HSE06 hybrid DFT predicts that Ti2SnO6 (titanium tin oxide) (space group #136) has a calculated energy band gap of 3.32 eV.

HSE06 hybrid DFT predicts that MgBeAl4Si2N8 (space group #6) has a calculated energy band gap of 6.00 eV.

HSE06 hybrid DFT predicts that PdHf24Ti7O64 (space group Cm) has a calculated energy band gap of 3.50 eV.

r²SCANh gives Ba4PoS3 (space group C2/m) a calculated energy band gap of 2.32 eV.

r2SCAN meta-GGA predicts that Ti2Ta5Ge2C6 (space group #164) has a calculated energy band gap of 0.00 eV.

HSE06 hybrid DFT predicts that Ba2Sr6LaAsS8 (space group #136) has a calculated energy band gap of 1.51 eV.

G0W0 with spin-orbit coupling gives CsIrTe2 (cesium iridium telluride) (space group #166) a calculated energy band gap of 1.39 eV.

HSE06 hybrid DFT gives La(OH)2F (space group #11) a calculated energy band gap of 6.30 eV.

r2SCAN meta-GGA predicts that Hf12Os9Ag5 (space group Cmmm) has a calculated energy band gap of 0.00 eV.

HSE06 hybrid DFT gives CsMgAlTe3 (cesium magnesium aluminum telluride) (space group #15) a calculated energy band gap of 2.91 eV.

Experiment gives Y2S3 (monoclinic, P21/m) a band gap of 2.58 eV. HSE06 hybrid DFT predicts that yttrium(III) sulfide (space group #62) has a calculated energy band gap of 1.55 eV.

evGW0 gives ordered Zn2Ge0.5Si0.5O4 (space group #216) a calculated energy band gap of 5.00 eV.

r²SCAN+U predicts that Li4Ni5O12 (lithium nickel oxide) (space group #15) has a calculated energy band gap of 0.70 eV.

HSE06 hybrid DFT predicts that PtTiS4 (platinum titanium sulfide) (space group #156) has a calculated energy band gap of 0.98 eV.

r2SCAN meta-GGA predicts that K2Hf(AsO4)2 (space group #147) has a calculated energy band gap of 4.99 eV.

r2SCAN meta-GGA predicts that Ba3HfO5 (space group I-42m) has a calculated energy band gap of 3.02 eV.

HSE06 hybrid DFT predicts that SmBr2F (space group #160) (remark: 4f levels left out) has a calculated energy band gap of 4.81 eV.

HSE06 hybrid DFT predicts that Sr2BiScO6 (strontium bismuth scandium oxide) (space group #14) has a calculated energy band gap of 3.70 eV.

HSE06 hybrid DFT gives La2Pd2Se (space group P-3m1) a calculated energy band gap of 0.00 eV.

HSE06 hybrid DFT gives GaB3As4 (space group #121) a calculated energy band gap of 1.46 eV.

r2SCAN meta-GGA gives HgBe7Te8 (mercury beryllium telluride) (space group #5) a calculated energy band gap of 1.99 eV.

DD-RSH-CAM with spin-orbit coupling gives RbAgZrS3 (rubidium silver zirconium sulfide) (space group #63) a calculated energy band gap of 2.05 eV.

r²SCANh predicts that La3LuMo6O24 (lanthanum lutetium molybdenum oxide) (space group #1) (no spin) has a calculated energy band gap of 4.59 eV.

HSE06 hybrid DFT gives Ca2Sc2O5 (space group Pnma) a calculated energy band gap of 5.39 eV.